Nb5Se4 [I4/m], Ni dopant on a Nb site (7-fold site), substitution level 1/15
functional: r²SCAN
substitution energy: 0.92 eV

AgPd2Hf [P4/mmm], Ta dopant on a Hf site, substitution level 1/8
functional: rev-vdW-DF2
remark: doubtful: it includes the strain energy of another functional's geometry
substitution energy: 1.75 eV

Mg5ZnIn2 [C2/m], Pb substituting for In, 1 in 8
functional: PBEsol
substitution energy: 0.18 eV

Ga2CrNb6 [P31m], Ge dopant on a Ga site, substitution level 1/6
functional: PET-MAD-S 1.6 (machine-learned potential)
substitution energy: -0.61 eV

Al2CuPt2MnTi2 [P-4m2], Si dopant on an Al site, substitution level 1/8
functional: HSE06
substitution energy: 0.87 eV

Ta6CoSn2 [P31m], Pb substituting for Sn, 1 in 6
functional: rev-vdW-DF2
remark: doubtful: it includes the strain energy of another functional's geometry
substitution energy: 1.20 eV

RbCaH3 [Pm-3m], Sr substituting for Ca, 1 in 8
functional: vdW-DF3-opt1
substitution energy: 0.41 eV

Al2AgSc2 [P4/mbm], Pt dopant on an Ag site, substitution level 1/6
functional: HSE06
substitution energy: -2.29 eV

MnAu7 [C2/m], Mo substituting for Mn, 1 in 4
functional: PET-OMat-S (machine-learned potential)
substitution energy: 1.71 eV

ZrPdSi [Pnma], Nb substituting for Zr, 1 in 8
functional: TPSS
remark: doubtful: it includes the strain energy of another functional's geometry
substitution energy: 1.01 eV

chalcopyrite CdGeAs2 [I-42d], Fe dopant on a Cd site, substitution level 1/8
functional: HSE06
remark: doubtful: it includes the strain energy of another functional's geometry
substitution energy: 0.26 eV

Pd4Sr2PSb3 [P-4m2], Te dopant on a P site, substitution level 1/4
functional: r²SCAN
substitution energy: -0.42 eV

Ni2SrSi2N [I4/mmm], Ba dopant on a Sr site, substitution level 1/5
functional: HSE06
substitution energy: 0.48 eV

Mo2C [P-31m], N dopant on a C site (site 1 of 2), substitution level 1/9
functional: HSE06
substitution energy: -0.43 eV

In5As3S3 [Pm], Zn dopant on an In site (next to 4 As), substitution level 1/15
functional: PBEsol
substitution energy: 0.49 eV

Pd5CuAs [P4/mmm], Al substituting for As, 1 in 4
functional: r²SCAN
substitution energy: -0.45 eV

Cu3Si [C2/m], In dopant on a Si site, substitution level 1/8
functional: r²SCAN
substitution energy: 0.35 eV

V2Sr2O7 [C2/m], Nb dopant on a vanadium site, substitution level 1/6
functional: HSE06
remark: doubtful: two programs disagree under PBEsol
substitution energy: -0.47 eV

Al3Cu2Ba [Cmcm], Zn dopant on a Cu site, substitution level 1/8
functional: HSE06
substitution energy: 0.30 eV

GaKPo2 [I4/mcm], Ge dopant on a Ga site, substitution level 1/8
functional: PBEsol
remark: doubtful
substitution energy: 0.63 eV

GeS2 [P42/nmc], W dopant on a Ge site, substitution level 1/8
functional: optB88-vdW
remark: doubtful: it includes the strain energy of another functional's geometry
substitution energy: 0.27 eV

delafossite CoPtO2, Lu dopant on a Pt site, substitution level 1/7
functional: PBEsol
substitution energy: -3.77 eV

NiNb4As [P4/mcc], Ti dopant on a Nb site, substitution level 1/16
functional: HSE06
substitution energy: -0.26 eV

Zn9Ca2Sr [C2/m], Mg dopant on a Zn site (site 3 of 3), substitution level 1/27
functional: PBEsol
substitution energy: 0.30 eV